1. AuSr2As (R3m, no. 160): GGA-PBEsol elastic modulus C33 49.35 GPa, elastic modulus C44 15.80 GPa, VRH Poisson's ratio 0.298, longitudinal wave speed cL in a polycrystal 2.998 km s⁻¹, transverse elastic wave velocity in the polycrystal 1.609 km s⁻¹, Debye temperature from elastic constants 169.0 K
2. ZnBa2Ge (Fm-3m, no. 225), using the Ba2ZnSn cell parameters: SevenNet-0 (machine-learned potential) (remark: without LO-TO splitting) highest-frequency Γ mode without LO–TO splitting 56 cm^-1
3. WZr3 (Immm, no. 71): HSEsol+SOC cell volume per atom 20.6 Å3/atom
4. aluminium niobate (F-43m, no. 216): GW (G₀W₀@HSE06) computed band gap 7.69 eV
5. CaMnRhP2 (I-4m2), +1% uniaxial strain along [100]: HSE cell volume per atom 15.2 Å3/atom
6. TlTeH (P-1, no. 2): DFT-LDA cell volume per atom 25.9 Å3/atom
7. LuYF2Cl4 (C2, no. 5): r2SCAN-L formation energy referenced to the C2/c phases of LuFCl2 and YFCl2 0.390 meV per atom
8. In2CdCu2Se5 (Cm, no. 8): GGA-PBEsol incompressibility 60 GPa
9. SnBa2Ge (Amm2, no. 38): DFT-LDA density of states within about 0.2 eV of the Fermi energy 0.395 states/eV per atom, average Fermi velocity 3.136 10⁵ m/s
10. Al4Ni5Si (P4/mmm, no. 123): SevenNet-0 (machine-learned potential) incompressibility 181 GPa
11. AsSeCl (P3m1, no. 156): rev-vdW-DF2 mh* (harmonic average over directions) 0.784 m_e, Voigt–Reuss–Hill shear modulus 18.39 GPa, Young's modulus (Voigt–Reuss–Hill average) 45.97 GPa, elastic modulus C11 85.77 GPa, elastic modulus C12 23.30 GPa
12. Zn4CaSe4Te (Imm2, no. 44): DFT-LDA cell volume per atom 25.3 Å3/atom